compound & space group & method & remark & result \\
\hline
skutterudite BaFe4Sb12 & - & DFT-r2SCAN & - & largest atom-resolved magnetic moment 1.48 μB; μ_0M_s 0.00 T; absolute DOS spin polarization at E_F 0.00 %; energy of the lowest non-ferromagnetic order relative to the ferromagnetic state -44 meV per magnetic atom \\
Fe6ScGa2Ir3O18 & P-31m & DFT-r2SCAN & - & largest atom-resolved magnetic moment 3.63 μB; μ_0M_s 0.00 T; energy of the lowest non-ferromagnetic order relative to the ferromagnetic state -292 meV per magnetic atom \\
FeScAlCrTe6 & P21/m & r2SCAN+rVV10 & - & largest atom-resolved magnetic moment 3.38 μB; μ_0M_s 0.00 T; energy of the lowest non-ferromagnetic order relative to the ferromagnetic state -172 meV per magnetic atom \\
Co5Pd3 & Cmmm & DFT-r2SCAN & - & largest atom-resolved magnetic moment 2.15 μB; μ_0M_s 1.23 T; absolute DOS spin polarization at E_F 71 %; energy of the lowest non-ferromagnetic order relative to the ferromagnetic state 54 meV per magnetic atom \\
RbBa3SrFe4TaO13 & P63mc & DFT-r2SCAN & - & largest atom-resolved magnetic moment 3.77 μB; μ_0M_s 0.00 T; energy of the lowest non-ferromagnetic order relative to the ferromagnetic state -392.6 meV per magnetic atom \\
CuTaWO7 & Cc & r2SCAN+rVV10 & - & largest atom-resolved magnetic moment 0.95 μB; μ_0M_s 0.00 T; energy of the lowest non-ferromagnetic order relative to the ferromagnetic state -80 meV per magnetic atom \\
NiPd2Ag2 & R-3m & DFT-r2SCAN & - & largest atom-resolved magnetic moment 1.12 μB; μ_0M_s 0.00 T; absolute DOS spin polarization at E_F 0.00 %; energy of the lowest non-ferromagnetic order relative to the ferromagnetic state -7 meV per magnetic atom \\
Y2Cr2C3 & C2/m & DFT-r2SCAN & - & largest atom-resolved magnetic moment 1.60 μB; μ_0M_s 0.00 T; absolute DOS spin polarization at E_F 0.00 %; energy of the lowest non-ferromagnetic order relative to the ferromagnetic state -45 meV per magnetic atom \\
MgNiFeSnSe4 & Pmm2 & HSE06+D3 & the magnetic order is undecided & largest atom-resolved magnetic moment 3.63 μB; μ_0M_s 0.04 T; energy of the lowest non-ferromagnetic order relative to the ferromagnetic state -53 meV per magnetic atom \\
La2Mn2ThP2O4 & I4/mmm & DFT-HSE06 & - & largest atom-resolved magnetic moment 4.06 μB; μ_0M_s 0.00 T \\
NiFeHfO5 & Pca21 & r2SCAN+U+rVV10 & - & largest atom-resolved magnetic moment 3.85 μB; μ_0M_s 0.17 T; energy of the lowest non-ferromagnetic order relative to the ferromagnetic state -96 meV per magnetic atom \\
Ta4MnC3 & P63/mmc & DFT-r2SCAN & - & largest atom-resolved magnetic moment 4.11 μB; μ_0M_s 0.00 T; absolute DOS spin polarization at E_F 0.00 %; energy of the lowest non-ferromagnetic order relative to the ferromagnetic state -94 meV per magnetic atom \\
VSiF7 & P21/m & r2SCAN+U+rVV10 & the magnetic order is undecided & largest atom-resolved magnetic moment 1.55 μB; μ_0M_s 0.22 T; energy of the lowest non-ferromagnetic order relative to the ferromagnetic state 0.0 meV per magnetic atom \\
CrNbRuSe6 & P1 & r2SCAN+rVV10 & the magnetic order is undecided & largest atom-resolved magnetic moment 2.69 μB; μ_0M_s 0.00 T; absolute DOS spin polarization at E_F 0.00 %; energy of the lowest non-ferromagnetic order relative to the ferromagnetic state -2 meV per magnetic atom \\
YMnSiO5 & C2/c & DFT-r2SCAN & - & largest atom-resolved magnetic moment 3.13 μB; μ_0M_s 0.00 T; energy of the lowest non-ferromagnetic order relative to the ferromagnetic state -9.3 meV per magnetic atom \\
Sr3VSb3 & Pnma & DFT-r2SCAN & - & largest atom-resolved magnetic moment 1.92 μB; μ_0M_s 0.00 T; energy of the lowest non-ferromagnetic order relative to the ferromagnetic state -6 meV per magnetic atom \\
NbCoB & P-62m & DFT-r2SCAN & - & largest atom-resolved magnetic moment 1.21 μB; μ_0M_s 0.00 T; absolute DOS spin polarization at E_F 0.00 %; energy of the lowest non-ferromagnetic order relative to the ferromagnetic state -25 meV per magnetic atom \\
W2NiCu & P1 & DFT-r2SCAN & the magnetic order is undecided & largest atom-resolved magnetic moment 0.55 μB; μ_0M_s 0.03 T; absolute DOS spin polarization at E_F 8 %; energy of the lowest non-ferromagnetic order relative to the ferromagnetic state 0.0 meV per magnetic atom \\
La2NiSnS6 & P21/m & r2SCAN+rVV10 & the magnetic order is undecided & largest atom-resolved magnetic moment 1.36 μB; μ_0M_s 0.10 T; absolute DOS spin polarization at E_F 69 %; energy of the lowest non-ferromagnetic order relative to the ferromagnetic state 0.0 meV per magnetic atom \\
Co2Ni & Fd-3m & DFT-r2SCAN & - & largest atom-resolved magnetic moment 2.00 μB; μ_0M_s 1.53 T; absolute DOS spin polarization at E_F 68 %; energy of the lowest non-ferromagnetic order relative to the ferromagnetic state 127 meV per magnetic atom \\
Ru2WO6 & P21/c & DFT-r2SCAN & the magnetic order is undecided & largest atom-resolved magnetic moment 0.71 μB; μ_0M_s 0.06 T; absolute DOS spin polarization at E_F 26 %; energy of the lowest non-ferromagnetic order relative to the ferromagnetic state -2 meV per magnetic atom \\
CuHgO2 & I41/a & DFT-r2SCAN & - & largest atom-resolved magnetic moment 0.59 μB; μ_0M_s 0.00 T; energy of the lowest non-ferromagnetic order relative to the ferromagnetic state -34 meV per magnetic atom \\
Fe2Ni4H & Cmmm & DFT-r2SCAN & - & largest atom-resolved magnetic moment 3.11 μB; μ_0M_s 1.45 T; absolute DOS spin polarization at E_F 60 %; energy of the lowest non-ferromagnetic order relative to the ferromagnetic state 42 meV per magnetic atom \\
spinel Co3Se4 & - & DFT-r2SCAN & the magnetic order is undecided & largest atom-resolved magnetic moment 2.05 μB; μ_0M_s 0.00 T \\
RhC2O5 & P1 & r2SCAN+rVV10 & the magnetic order is undecided & largest atom-resolved magnetic moment 0.30 μB; μ_0M_s 0.04 T; absolute DOS spin polarization at E_F 70 %; energy of the lowest non-ferromagnetic order relative to the ferromagnetic state 0.0 meV per magnetic atom \\
TiGaSn & P4/nmm & DFT-r2SCAN & the magnetic order is undecided & largest atom-resolved magnetic moment 0.27 μB; μ_0M_s 0.07 T; absolute DOS spin polarization at E_F 29 %; energy of the lowest non-ferromagnetic order relative to the ferromagnetic state 4 meV per magnetic atom \\
Y2MnBBi & Cmm2 & r2SCAN+rVV10 & the magnetic order is undecided & largest atom-resolved magnetic moment 3.89 μB; μ_0M_s 0.19 T; absolute DOS spin polarization at E_F 6 %; energy of the lowest non-ferromagnetic order relative to the ferromagnetic state -89 meV per magnetic atom \\
Li9Al13Cr6O30 & P2/m & r2SCAN+U & - & largest atom-resolved magnetic moment 2.81 μB; μ_0M_s 0.00 T; energy of the lowest non-ferromagnetic order relative to the ferromagnetic state -382 meV per magnetic atom \\
La3Cu2GaO9 & P-3c1 & r2SCAN+U & - & largest atom-resolved magnetic moment 0.88 μB; μ_0M_s 0.00 T \\
LuVGe & I4/mmm & DFT-r2SCAN & - & largest atom-resolved magnetic moment 1.99 μB; μ_0M_s 0.00 T; absolute DOS spin polarization at E_F 0.00 %; energy of the lowest non-ferromagnetic order relative to the ferromagnetic state -217 meV per magnetic atom \\
MnTiIrO6 & Pna21 & r2SCAN+U & - & largest atom-resolved magnetic moment 2.78 μB; μ_0M_s 0.26 T; energy of the lowest non-ferromagnetic order relative to the ferromagnetic state 10 meV per magnetic atom \\
Y5B2 & P21/c & DFT-r2SCAN & the magnetic order is undecided & largest atom-resolved magnetic moment 0.33 μB; μ_0M_s 0.00 T; absolute DOS spin polarization at E_F 0.00 %; energy of the lowest non-ferromagnetic order relative to the ferromagnetic state -2 meV per magnetic atom \\